First-principles data

| crystal | symmetry | method | computed band-gap energy [eV] | lab value |
|---|---|---|---|---|
| Ti5Mn4Au | P4/mmm | DFT (r2SCAN) | 0.0 | - |
| Y3Cu3Ga8 | C2/m | DFT (r2SCAN) | 0.0 | - |
| M-yttrium niobate | - | hybrid DFT (HSE06) | 5.2 | band gap = 4.1 eV |
| RbTlZn2Cl8 | P-1 | r²SCAN+rVV10 | 2.7 | - |
| C8H8Br2O2 | P21/c | r²SCAN+rVV10 | 3.3 | - |
| RbNp(SO4)2 | P21/c | DFT (r2SCAN) | 2.1 | - |
| Ca2Zn2In | C2/m | DFT (r2SCAN) | 0.0 | - |
| Y2FePtC | P4/mmm | hybrid DFT (HSE06) | 0.0 | - |